Computed values

| Formula | Space group | Case | Method | Result |
|---|---|---|---|---|
| PbGeO4 | P2_1/c | - | DFT (r2SCAN) | highest Γ-point phonon frequency of the simulation cell 715.4 cm⁻¹ |
| MgCdS2 | P-4m2 | - | DFT (r2SCAN) | highest Γ-point phonon frequency of the simulation cell 339.4 cm⁻¹; enthalpy of mixing ΔH_mix from the F-43m end members MgS and CdS 0.357 meV atom⁻¹ |
| Ni2TiSi2 | Fmmm | - | MACE-MPA-0 (machine-learned potential) | highest Γ-point phonon frequency of the simulation cell 479.7 cm⁻¹ |
| zircon VLuO4 | - | - | DFT-PBEsol | highest Γ-point phonon frequency of the simulation cell 905.4 cm⁻¹ |
| CdAu2GeS3Te | Cm | - | DFT (r2SCAN) | highest Γ-point phonon frequency of the simulation cell 366.7 cm⁻¹ |
| GaInCs2Se4 | C2 | - | hybrid DFT (HSE06) | highest Γ-point phonon frequency of the simulation cell 266.7 cm⁻¹; enthalpy of mixing ΔH_mix from the C2/c end members CsGaSe2 and CsInSe2 4.964 meV atom⁻¹ |
| HfSnPtSe6 | P312 | - | rVV10 | highest Γ-point phonon frequency of the simulation cell 208.0 cm⁻¹ |
| TiNbO4 | Cmmm | - | SevenNet-0 (machine-learned potential) | highest Γ-point phonon frequency of the simulation cell 626.6 cm⁻¹ |
| K2I2BrCl | P1 | - | hybrid DFT (HSE06) | highest Γ-point phonon frequency of the simulation cell 197.5 cm⁻¹ |
| MgCd2SSe2 | P3m1 | - | DFT-PBEsol | highest Γ-point phonon frequency of the simulation cell 343.6 cm⁻¹ |
| Co3W | I4/mmm | - | PET-OMat-S (machine-learned potential) | highest Γ-point phonon frequency of the simulation cell 251.6 cm⁻¹ |
| defect stannite Ga2ZnSe4 | - | - | N12 | highest Γ-point phonon frequency of the simulation cell 271.4 cm⁻¹ |
| Mn2Sr3O8 | R-3m | - | hybrid DFT (HSE06) | highest Γ-point phonon frequency of the simulation cell 898.2 cm⁻¹; maximum site-projected spin moment 1.619 μB |
| La2TeSeHF | Imm2 | - | hybrid DFT (HSE06) | highest Γ-point phonon frequency of the simulation cell 960.7 cm⁻¹; enthalpy of mixing ΔH_mix from the P-6m2 end members La2TeSeH2 and La2TeSeF2 5.008 meV atom⁻¹ |
| SnRh2Cr | I4/mmm | uniaxial ε_[110] = +2%, ε⊥ = 0 | SevenNet-l3i5 (machine-learned potential) | highest Γ-point phonon frequency of the simulation cell 216.2 cm⁻¹; strain energy 4.063 meV atom⁻¹; uniaxial stress σ (positive in tension) 4.084 GPa |
| ordered In0.5Ga0.5Te | Cm | - | DFT (LDA) | highest Γ-point phonon frequency of the simulation cell 229.0 cm⁻¹ |
| CrTa2Ti2 | P-1 | - | MACE-MPA-0 (machine-learned potential) | highest Γ-point phonon frequency of the simulation cell 228.7 cm⁻¹ |
| HgCd2SeTeS | C2 | - | hybrid DFT (HSE06) | highest Γ-point phonon frequency of the simulation cell 262.3 cm⁻¹; enthalpy of mixing ΔH_mix from the Imm2 end members Cd2HgSeTe2 and Cd2HgSeS2 8.725 meV atom⁻¹ |
| cubic CdS | F-43m | - | DFT-PBEsol | highest Γ-point phonon frequency of the simulation cell 285.0 cm⁻¹ |
| CuSrF4 | I4/mcm | - | DFT-PBEsol | highest Γ-point phonon frequency of the simulation cell 486.1 cm⁻¹; maximum site-projected spin moment 0.709 μB |
| L12 TiPd3 | Pm-3m | - | PET-OMat-S (machine-learned potential) | highest Γ-point phonon frequency of the simulation cell 239.7 cm⁻¹ |
| SnPt2Ba2SbGe4 | Amm2 | - | hybrid DFT (HSE06) | highest Γ-point phonon frequency of the simulation cell 220.0 cm⁻¹; enthalpy of mixing ΔH_mix from the I4mm end members BaPtSnGe2 and BaPtSbGe2 2.533 meV atom⁻¹ |
| GaLi2NaI4 | I4/mmm | - | PET-OMat-S (machine-learned potential) | highest Γ-point phonon frequency of the simulation cell 147.8 cm⁻¹ |
| GaRh4Y2B3C2 | Amm2 | - | PET-MAD-S 1.6 (machine-learned potential) | highest Γ-point phonon frequency of the simulation cell 1229 cm⁻¹ |
| SnTiSr2O6 | I4/m | - | MACE-MPA-0 (machine-learned potential) | highest Γ-point phonon frequency of the simulation cell 742.8 cm⁻¹ |
| Li3BrI2 | I4/mmm | - | DFT (r2SCAN) | highest Γ-point phonon frequency of the simulation cell 269.2 cm⁻¹ |
| Sr3SiO5 | I4/mcm | - | r²SCAN+D3(BJ) | highest Γ-point phonon frequency of the simulation cell 950.1 cm⁻¹ |
| PbCl2-type CdF2 | - | - | DFT-PBEsol | highest Γ-point phonon frequency of the simulation cell 397.1 cm⁻¹ |
| ordered Sn0.75Ge0.25S2 | P1 | - | DFT (r2SCAN) | highest Γ-point phonon frequency of the simulation cell 411.3 cm⁻¹; enthalpy of mixing ΔH_mix from the P21 end members SnS2 and GeS2 -8.076 meV atom⁻¹ |
| VAgO3 | R-3 | - | hybrid DFT (HSE06) | highest Γ-point phonon frequency of the simulation cell 848.4 cm⁻¹ |
| Bi3InAlGa3Sb2 | P1 | - | DFT (r2SCAN) | highest Γ-point phonon frequency of the simulation cell 290.2 cm⁻¹; enthalpy of mixing ΔH_mix from the C2 end members Ga3Al2Bi3Sb2 and Ga3In2Bi3Sb2 0.969 meV atom⁻¹ |
| SrPdGe3 | Fmm2 | - | SevenNet-l3i5 (machine-learned potential) | highest Γ-point phonon frequency of the simulation cell 191.9 cm⁻¹ |